compound; method; remark; result
Fm-3m Ir(100) on Fm-3m CrN(100); r2SCAN+rVV10; -; "closest atomic contact across the interface 2.17 Å; interface dipole potential step ΔV 2.25 eV"
YSb/SiGe(110); r2SCAN with HSE06 band edges; this method failed its lab check; "n-type barrier height 0.82 eV; p-type barrier height 0.22 eV"
Ti5Si3(10-10)/Ca2Nb2O7(110) interface; r2SCAN+rVV10; this method failed a lab check: work of separation; interface separation energy 1.85 J/m2
a-Y0.6La0.4O1.5 on top of 4H-SiC; r2SCAN with hybrid band edges; a learned potential made the glass; valence band offset Ev(4H-SiC) − Ev(Y0.6La0.4O1.5) 2.269 eV
In0.375Al0.625Sb–In0.5625Ga0.4375Sb heterointerface, coherently strained to (001)-oriented InP0.25Sb0.75; HSE06 with spin–orbit coupling; -; "conduction band offset Ec(In0.5625Ga0.4375Sb) − Ec(In0.375Al0.625Sb) -0.718 eV; valence band offset Ev(In0.375Al0.625Sb) − Ev(In0.5625Ga0.4375Sb) -0.258 eV; calculated Eg(In0.375Al0.625Sb) 1.112 eV; calculated Eg(In0.5625Ga0.4375Sb) 0.136 eV"
GaP(110) on CuInS2(110); r2SCAN+rVV10; -; valence band offset Ev(GaP) − Ev(CuInS2) -0.34 eV
P63/mmc Ti2AlC(0001) on Pm-3m VTc(110); r2SCAN+rVV10; -; "interface separation energy 5.31 J/m2; closest atomic contact across the interface 2.58 Å; contact potential difference -0.03 eV"
TiGe2 on CdTe(001); r2SCAN with HSE06 band edges; "this method failed a lab check: a barrier's change between two contacts on one III–V crystal; this method failed a lab check: a barrier's change between two nitrides or other such compounds on Si or Ge"; "n-type barrier height 0.32 eV; p-type barrier height 0.92 eV"
Cu3Al(100)/IrO2(100) interface; r2SCAN+rVV10; -; "interface separation energy 3.41 J/m2; closest atomic contact across the interface 1.72 Å; contact potential difference -1.28 eV"
NiAl(110) on top of LaOBr(001); r2SCAN+rVV10; this method failed a lab check: a work of adhesion's change between two substrates; contact angle 153 degrees
PrH2(110)/La2Hf2O7(110) interface; r2SCAN+rVV10; -; "closest atomic contact across the interface 2.09 Å; interface dipole potential step ΔV -0.37 eV"
largely disordered IrTi on an a-HfO2 substrate, interfacial oxygen 7 nm⁻²; r2SCAN; a learned potential made the glass; separated-electrode WF 4.942 eV